Computed values

crystal & space group & case & functional & result \\
\hline
InAlAs$_2$ & R3m & - & HSE06 & theoretical largest eigenvalue gap in the neighborhood of the Fermi level 1.337 eV; theoretical HOMO-LUMO gap 1.337 eV \\
HfWO$_4$ & Cmmm & (010) face, film 13.9 angstroms in thickness & PBEsol & average nearest-neighbor distance 1.994 angstrom; geometric slab thickness excluding atomic radii 13.11 angstrom; separation of the closest pair of atoms 1.904 angstrom \\